Simulation summary

Mn2FePd6Cu [I-4m2] by PBE, unrelaxed -> average altermagnetic spin-splitting energy at the PBE level 0.048 eV, maximum altermagnetic spin splitting (PBE) 0.31 eV, current spin polarization P along the most favorable direction (DFT-PBE) 5 %, largest on-site moment m_max in GGA-PBE 3.72 μB
TaMoCl7 [P42/mmc] by PBE, unrelaxed -> average altermagnetic spin-splitting energy at the PBE level 0.236 eV, maximum altermagnetic spin splitting (PBE) 0.76 eV, current spin polarization P along the most favorable direction (DFT-PBE) 67 %, largest on-site moment m_max in GGA-PBE 1.56 μB